First-principles data

DFT-r2SCAN gives monoclinic HfO$_{2}$ (P21/c) alloyed with Si at 6.25% of the metal sites (-1% biaxial strain relative to the polar phase's (111) plane, lowest-energy orientation for this phase, one Hf$_{30}$Si$_{2}$O$_{64}$ SQS cell) (remark: not checked against measurements; the monoclinic phase is strongly distorted) a mean strain-clamped static permittivity, electronic plus ionic of 22.3, an ε$_{r}$,⊥ (static, clamped), long axis ~55° and twofold axis ~55° to the film's normal, normal within its acute angle of 19.7, a mean high-frequency relative permittivity of 4.47, an ε$_{min}$^S (static, smallest principal value) of 15.4, a middle principal static relative permittivity at fixed strain of 21.9 and a highest principal static k value at fixed strain of 29.5.

RPBE//rev-vdW-DF2 gives H$_{2}$O(ads) → OH(ads) + H(ads) on Ru(0001) at an O precoverage of 11.8 nm⁻² (periodic surface cell of 1.02 square nanometres) an activation barrier for the back reaction starting from separately adsorbed products of 0.48 eV, an apparent activation energy relative to the gas-phase reactant of 0.96 eV and a transition-state energy relative to that on the clean surface, both referenced to the gas phase of 0.24 eV.

transition-state theory on optB88-vdW//r2SCAN+rVV10 gives (cyclopentadienyl)tris(dimethylamido)hafnium adsorbed on a full inhibitor layer of pyrrole (bound by pyrrole + OH* → C4H4N* + H2O; 3.3 per nm²), less one molecule per cell, on a-HfO$_{2}$ slab with 6.7 surface OH per nm² (1.19 nm² periodic slab model) (remark: not checked against measurements; one patch of a glass that a learned potential made; with estimated vibrations) an Arrhenius E$_{a}$ for molecular desorption at 250 °C of 1.54 eV, a decadic logarithm of the molecular desorption rate constant in s⁻¹ at 150 °C of 0.8, a decadic logarithm of the molecular desorption rate constant in s⁻¹ at 250 °C of 4.3 and a decadic logarithm of the molecular desorption rate constant in s⁻¹ at 350 °C of 6.7.

ωB97M-V//r2SCAN+rVV10 with a CCSD(T) cluster correction gives the reaction SiMe3(NMe2) → SiMe3* + NMe2* (opening one of the surface's Si-O bonds; SiMe3(NMe2) = (dimethylamino)trimethylsilane) on noncrystalline SiO$_{2}$ with a surface Si-CH$_{3}$ concentration of 4.1 per nm² (1.45 nm² periodic slab model) (remark: r2SCAN+rVV10 missed its lab check on barriers; a higher saddle may lie on the way; an unconfirmed saddle; may include the release of crowding strain; one patch of a glass that a learned potential made; the slab may have a lower form) an E$_{TS}$ − E(separated reactants) of 0.85 eV.

HSE06 on r2SCAN geometries gives an O atom (bonded to 3 Ga; 3.70 Å from the defect) at interstitial H (charge -1; as a hydroxyl; nearest metals Ga at 2.6 Å, Ga at 2.6 Å, Ga at 2.8 Å, Ga at 2.9 Å and Ga at 3.1 Å) in Ga$_{2}$O$_{3}$ with an amorphous structure (remark: such values missed their lab check; a learned potential made the glass; metals trap two of the electrons, and in HSE06 such forms are almost never as stable as charge +1; includes a lasting rearrangement of the glass) a ¹⁷O quadrupole coupling C_Q (eQV_zz/h) of 5.78 MHz.

CCSD(T)//ωB97X-D3(BJ) predicts that the reaction TiCl(OH)(g) → Ti(OH)(g) + Cl(g) (remark: not checked against measurements; a ground state's spin is unsure) has a bond strength (BDE, 0 K) of 5.35 eV.

r2SCAN+rVV10 predicts that an MFM capacitor at 0 V (ferroelectric: tetragonal P4mm BaTiO$_{3}$ (001), both electrodes: Pt (001)) (13 cation planes thick, ending in BaO, fcc Pt strained to fit the film, abrupt single-domain model, planes counted from the interface that the polarization points away from) (remark: not checked against measurements) has an average cation charge from Bader analysis in cation layer 1 of 1.50 e, an average cation charge from Bader analysis in cation layer 2 of 2.26 e, an average cation charge from Bader analysis in cation layer 3 of 1.57 e, an average cation charge from Bader analysis in cation layer 4 of 2.28 e, an average cation charge from Bader analysis in cation layer 5 of 1.57 e and an average cation charge from Bader analysis in cation layer 6 of 2.28 e.

transition-state theory on ωB97M-V//PBE0-D3(BJ) gives the gas-phase reaction Se(OtBu)2 + H2O → Se(OH)(OtBu) + tBuOH (remark: not checked against measurements; the barrier from the reactants' complex may be much higher) a lg(k′/s⁻¹) at 200 °C and 100 Pa coreactant partial pressure, pseudo-first-order of -12.7, a lg(k′/s⁻¹) at 300 °C and 100 Pa coreactant partial pressure, pseudo-first-order of -10.1 and a lg(k′/s⁻¹) at 400 °C and 100 Pa coreactant partial pressure, pseudo-first-order of -8.2.

HSE06 ΔSCF on r2SCAN+rVV10 geometries predicts that a C atom (in C6H19N3Sn; bonded to 3 H and N; one of 6 alike) of reacted Sn(NMe2)4 (split into C6H19N3Sn (with H from the slab, on Si) and C2H6N (on Si)) on Si(100)-2×1 surface saturated with H–Si–Si–OH dimers, all oriented the same way within a row (adsorbate coverage of 0.85 per nm²) (remark: not checked against measurements; other products may be lower) has a C 1s binding energy shift with respect to C bound to 3 H and one N in gas-phase TDMASn of -0.42 eV.

DFT-PBEsol predicts that oxygen atoms inserted at random interstitial positions in tetragonal Al$_{3}$Ti in I4/mmm, No. 139 (D0₂₂ structure, 6.2 defects per 100 lattice sites) has a density ρ of 3.43 g/cm³ and a ΔV/V$_{0}$ vs. the defect-free crystal with equal site count (uncertainty ≥ 0.5 percentage points) of 3.2 %.

detailed balance with unit sticking on r2SCAN+rVV10//rev-vdW-DF2 predicts that SiH$_{3}$I adsorbed on Si-terminated TiSi$_{2}$(111) (Strukturbericht C54) (remark: the same calculation in rev-vdW-DF2 missed its lab check on binding energies; a pose with a barely broken bond is lower; some starts fell apart, so it may be short-lived) has a log10 of the desorption rate constant in s⁻¹ at 200 °C of 12.1, a log10 of the desorption rate constant in s⁻¹ at 300 °C of 12.6 and a log10 of the desorption rate constant in s⁻¹ at 400 °C of 12.9.

HSE06 on r2SCAN+rVV10 geometries predicts that Hf$_{0.5}$Zr$_{0.5}$O$_{2}$ (Pca2₁) doped with Ce at 6.25% of the cation sublattice ((001) layer, -3% biaxial strain, one quasi-random Hf$_{15}$Zr$_{15}$Ce$_{2}$O$_{64}$ structure, lowest polarization-inversion path found with no constraint on the path, 32 formula units) (remark: not checked against measurements; the path passes a structure below both polar states) has a barrier height for polarization switching of 38.1 meV per formula unit.

rev-vdW-DF2//r2SCAN+rVV10 gives the etch step *Al + *OH + HF(g) + NH3(g) → *Al-F + H2O(g) + NH3(g) (HF turning OH into H2O, with NH3 as the proton's relay) on α-Al$_{2}$O$_{3}$(0001) hydroxylated to a bridging OH coverage of 15.3 nm⁻² (in-plane supercell area: 1.37 nm2) (remark: not checked against measurements; a surface atom is also pulled from its site) a ΔE (separated reactants → separated products) of 1.37 eV and a ΔE$_{rxn}$ (separated reactants → adsorbed products, before desorption) of -0.07 eV.

B2GP-PLYP-D3(BJ)//ωB97X-D3(BJ) gives gaseous Ta(OMe)5 (name: pentamethoxotantalum) (remark: not checked against measurements; the ion is at best metastable) an AEA of -0.42 eV and a vertical electron detachment energy of the anion of 0.36 eV.

HISS predicts that H interstitial near the amorphous ZrO$_{2}$/amorphous Al$_{2}$O$_{3}$ interface (5.8 Å from interface 2 in a-ZrO$_{2}$, bonded to 1 O for q = +1 and to 2 Zr for q = -1) (remark: one site in one model; shallow levels aren't counted) has an equilibrium charge state for E$_{F}$ = E$_{VBM}$ of a-ZrO$_{2}$ of 1 e and a stable charge state at the CBM of amorphous ZrO$_{2}$ of -1 e.

DFT (LDA) gives zinc-blende-type AlN alloyed with Li and Ti at cation fractions of 4.17% and 8.33%, respectively (cell and ions relaxed to zero stress, single Al$_{42}$Ti$_{4}$Li$_{2}$N$_{48}$ SQS cell) (remark: not checked against measurements) an energy relative to the wurtzite phase of 79.1 meV per formula unit.

transition-state theory on r2SCAN+rVV10 predicts that the reaction BuPO3H2 → O2P(OH)Bu* + H* (by O-H scission; BuPO3H2 = butylphosphonic acid) on amorphous MoO3 with 4.1 OH per nm² (a model of molybdenum's native oxide) (1.46 nm² cell, gas at 10 Pa) (remark: this method missed its lab check on sticking probabilities; a higher saddle may lie on the way; no saddle was found; one patch of a glass that a learned potential made; the path is probably at a poor site; the product can fall back, so it assumes a further step that takes 1 s) has a common logarithm of the net per-site reaction rate in s⁻¹ at 150 °C, competition from other reactions ignored of -5.3, a common logarithm of the net per-site reaction rate in s⁻¹ at 250 °C, competition from other reactions ignored of -4.5, a common logarithm of the net per-site reaction rate in s⁻¹ at 350 °C, competition from other reactions ignored of -5.7 and a common logarithm of the net per-site reaction rate in s⁻¹ at 450 °C, competition from other reactions ignored of -7.2.

ωB97M-V//ωB97X-D3(BJ) gives gaseous GeH3F (name: fluorogermane) a cation relaxation energy (E$_{rearranged}$ − E$_{neutral}$ geometry) of -2.38 eV.

RPBE//rev-vdW-DF2 gives CH3CHCH2 adsorbed on Si-terminated PtSi(011) (axes b < a < c) (remark: the same calculation in rev-vdW-DF2 missed its lab check on binding energies) an adsorption free energy in the harmonic approximation at 200 °C and 10 Pa of 0.27 eV, an adsorption free energy in the harmonic approximation at 300 °C and 10 Pa of 0.55 eV and an adsorption free energy in the harmonic approximation at 400 °C and 10 Pa of 0.82 eV.

CCSD(T)//ωB97X-D3(BJ) predicts that the gas-phase dissociative electron attachment e⁻ + AsH2(tBu) → AsH2⁻ + tBu (remark: not checked against measurements) has a thermodynamic threshold (T = 0 K) of 1.21 eV.

HISS + transition-state theory with a kT/h prefactor gives a regular O atom near the interface of amorphous HfO2 on amorphous InGaZnO4 (0.8 Å into the amorphous HfO2 from interface 1, total charge +1, reaction: O-H → H on another O, sought towards the channel's middle) (remark: one path at one site in one model; may include a change elsewhere in the stack; the products have a lower arrangement; not checked against measurements) a base-10 logarithm of the reverse rate constant (s⁻¹) including zero-point energy at 125 °C of 7.9 and a base-10 logarithm of the reverse rate constant (s⁻¹) including zero-point energy at 400 °C of 10.2.

one-shot HSE06 on r2SCAN+rVV10 orbitals and geometries gives a free-standing (001) film of 6 cation layers cut from polar orthorhombic (Pca21) ZrO2 (polar axis c, with 1 H2O taken up on each face per 27 Å² cell, faces named by its polarization as cut) (remark: not checked against measurements; the film left that phase as it relaxed, and what it became depends on the search) a surface excess energy per unit area relative to the parent crystal and gaseous H$_{2}$O at 0 K, averaged over both sides of 0.433 J/m2 and an E$_{rel}$ w.r.t. monoclinic P21/c bulk and H$_{2}$O(g) at 0 K of 182.5 meV per cation.

DFT-PBEsol gives the clean MgO(100) surface with an adsorbed Au_2 cluster (lowest-energy geometry found, no chemical reaction with the support) (remark: the same calculation in r2SCAN+rVV10 missed its lab check) an energy released per atom when isolated adatoms aggregate into the cluster (positive if exothermic) of 1.03 eV, an E$_{detach}$ (one atom to an isolated adatom) of 2.06 eV, a ΔE per atom relative to bulk metal of 1.53 eV and a per-atom atomisation energy of the adsorbed cluster into gas-phase atoms, leaving the clean slab of 2.20 eV.

transition-state theory on rev-vdW-DF2//r2SCAN+rVV10 predicts that Hf(NO3)4 adsorbed on clean Co(0001) surface (lateral cell area 0.84 nm², under 10 Pa of gas) (remark: this method missed its lab check on desorption; a lower, reacted state exists) has a common logarithm of the fraction of sites occupied by the intact molecule at equilibrium at 250 °C, disregarding reactions of 0.0.

DFT-r2SCAN predicts that cubic CoSi$_{2}$ in Fm$\bar{3}$m, No. 225 (C1 fluorite lattice, fully relaxed shear along [100] on the (001) plane) (remark: this method missed its lab check; in r2SCAN an instability sets in before the peak) has a τ$_{ideal}$ (true shear stress, first peak) of 14.2 GPa and a theoretical strength as a fraction of the shear modulus (τ$_{th}$/μ) of 0.137.

DFT-r2SCAN gives polar Pca2₁ HfO$_{2}$ with cation-site fractions of 12.5% Y and 12.5% Nb (zero external stress, one special quasi-random Hf$_{24}$Y$_{4}$Nb$_{4}$O$_{64}$ cell, domain-wall-free switching with interchange of the spacer and polar layers) (remark: the same calculation in r2SCAN+rVV10 missed its lab check; another path to the same state is lower; real films switch at far lower fields) an intrinsic coercive field for forward switching, from the steepest slope of the energy path of 8.7 MV/cm and a backward-switching intrinsic E$_{c}$, from the steepest gradient of the energy–polarization path of 17.9 MV/cm.

r2SCAN with spin–orbit coupling gives rhombohedral Zr$_{3}$O in R32, No. 155 (relaxed using the r2SCAN functional) a G/A (ballistic) across (0001) of 0.231 ×10¹⁵ S/m², a G/A (ballistic) across (10$\bar{1}$0) of 0.139 ×10¹⁵ S/m², a G/A (ballistic) across (11$\bar{2}$0) of 0.139 ×10¹⁵ S/m² and a G/A (ballistic) across (10$\bar{1}$1) of 0.143 ×10¹⁵ S/m².

PBEsol ΔSCF on HSE06 geometries predicts that a Si atom (bonded to 3 Si at 2.43 to 2.50 Å; 2.5 Å from the defect's centre; 2.0 Å into the Si from the interface) at a Si vacancy with added 2 H (charge -1; spin moment 1 μB; 4.3 Å into the Si from the interface) in a stack of Si$_{3}$N$_{4}$/Si(001) interface (remark: atoms' shifts narrowly missed their lab check; one small model of the interface; the mean of any spin-split line; the frozen core made Si's shifts 12% too large in test molecules) has a Si 2p core-level binding-energy shift ΔE$_{B}$ from the average peak position inside the pristine silicon of -0.47 eV.

DFT-HSE06 gives Mg,O-codoped wurtzite GaN with 4.17% of the cation sites occupied by Mg and 4.17% of the anion sites by O (cell and ions relaxed to zero stress, single Ga$_{46}$Mg$_{2}$N$_{46}$O$_{2}$ SQS cell) (remark: not checked against measurements) an electromechanical coupling factor kt² of 1.8 %.

LAK on r2SCAN geometries predicts that an O vacancy (charge +1; the missing O was bonded to 1 In, 2 Ga and 1 Zn; nearest metals Ga at 2.0 Å, In at 2.4 Å, Ga at 2.5 Å, Ga at 2.8 Å and Zn at 2.9 Å) in amorphous InGaZnO4 (remark: not checked against measurements; a learned potential made the glass; it may ionize in a larger cell; this form is never the stable one in HSE06) has an rms width of the whole ESR spectrum from In, Ga and H hyperfine coupling of 99.4 mT, an rms EPR linewidth ΔB$_{rms}$ (whole pattern, In, Ga and H hyperfine structure, top-contributing nucleus left out) of 22.5 mT and a spin participation number divided by the number of atoms in the cell (N ≈ 170) of 0.037.

RPBE gives a 2-atom Ag cluster on TiN(111), with a full layer of F in the places of the next N (unreacted with the surface) (remark: the same calculation in r2SCAN+rVV10 missed its lab check; an idealized termination) an energy of the heaped or upright form less the flat-lying form of 0.00 eV.

DFT-HSE06 predicts that interstitial F in As2Se3 in C2/m (remark: a lower state may be missing; this method missed its lab check) has a highest stable charge state of 1 e and a lowest stable defect charge state of -1 e.